r2SCAN, from the optical spectrum run on U2Co3Ge (P63/mmc, No. 194) finished: intraband plasma frequency = 2.80 eV
r2SCAN, from the optical spectrum run on Y2AsO (R-3m, No. 166) finished: intraband plasma frequency = 4.20 eV
r2SCAN, from the optical spectrum run on Sr3Pt3Si (C2/m) finished: intraband plasma frequency = 2.47 eV
r2SCAN+rVV10, from the optical spectrum run on HgGe2Sb2 (R-3m, No. 166) finished: intraband plasma frequency = 6.28 eV
r2SCAN, from the optical spectrum run on Pd5SnAs (P4/mmm, No. 123) finished: intraband plasma frequency = 4.51 eV
r2SCAN, from the optical spectrum run on Ca3Pt4Zn7 (C2/m) finished: intraband plasma frequency = 4.01 eV
r2SCAN, from the optical spectrum run on VFe2AlB4 (Pmmm, No. 47) finished: intraband plasma frequency = 2.76 eV
PBEsol, from the optical spectrum run on Ti6SnSb (Pm-3, No. 200), wavelength: 633, thickness: 10 finished: intraband plasma frequency = 3.50 eV
r2SCAN+rVV10, from the optical spectrum run on Rh2Si (Pnma, No. 62) finished: intraband plasma frequency = 3.22 eV
r2SCAN, from the optical spectrum run on La3MgBi5 (P63/mcm, No. 193) finished: intraband plasma frequency = 2.74 eV
r2SCAN, from the optical spectrum run on Ag5Si2 (Cmcm) finished: intraband plasma frequency = 6.37 eV
r2SCAN, from the optical spectrum run on Ca2Pd2Cu (Immm, No. 71) finished: intraband plasma frequency = 4.74 eV